Crystal & Symmetry & Case & Theory & Remark & Result \\
\hline
Ti2Pd & Fmmm & - & optB88-vdW & - & DOS within ~0.4 eV of E$_{F}$ 0.804 states/eV per atom \\
Mg5CdZn4Sn2 & I4/mmm & +2.4% biaxial strain in the (001) plane & LDA & - & DOS within ~0.4 eV of E$_{F}$ 0.350 states/eV per atom \\
BaNbO$_{8}$P$_{2}$ & C2/m, #12 & +2.25% axial strain in the [100] direction & r2SCAN & doubtful: a missing or small moment may come from starting with too little spin, or none & DOS within ~0.4 eV of E$_{F}$ 0.440 states/eV per atom \\
AlB$_{4}$Sc & Pmmm, #47 & - & r2SCAN & - & DOS within ~0.4 eV of E$_{F}$ 0.198 states/eV per atom; VRH shear modulus G 150.0 GPa; isotropic Young's modulus in the Voigt–Reuss–Hill (VRH) scheme 360.2 GPa; maximum zone-centre phonon frequency ω$_{max}$ of the modelled cell 964.4 cm^-1; alloy formation enthalpy from the P6/mmm parent compounds ScB$_{2}$ and AlB$_{2}$ -8.295 meV per atom; polycrystalline Poisson's ratio ν (Hill average) 0.200 \\